First-principles data

According to DFT-r2SCAN, a defect pair of a Si-on-Zr substitution and a Ge-on-Zr substitution in monoclinic ZrO2 (P21/c) (charge -2) (remark: such values missed their lab check) has an initial-state O 1s binding-energy shift from the perfect crystal (one atom 0.5 Å from the defect's centre) of -0.36 eV, an initial-state O 1s binding-energy shift from the perfect crystal (one atom 2.5 Å from the defect's centre) of -0.15 eV, an initial-state O 1s binding-energy shift from the perfect crystal (one atom 2.7 Å from the defect's centre) of 0.23 eV, an initial-state O 1s binding-energy shift from the perfect crystal (one atom 2.8 Å from the defect's centre, the lower in value of 2 sorts there) of -0.89 eV, an initial-state O 1s binding-energy shift from the perfect crystal (one atom 2.8 Å from the defect's centre, the higher in value of 2 sorts there) of -0.13 eV and an initial-state O 1s binding-energy shift from the perfect crystal (one atom 2.9 Å from the defect's centre) of 0.16 eV. According to DFT-r2SCAN, Lu on Hf's site next to interstitial Cu in monoclinic HfO2 (P21/c) (charge +2) (remark: such values missed their lab check) has an initial-state O 1s binding-energy shift from the perfect crystal (one atom 4.7 Å from the defect's centre) of 0.61 eV and an initial-state O 1s binding-energy shift from the perfect crystal (one atom 5.2 Å from the defect's centre) of 0.58 eV.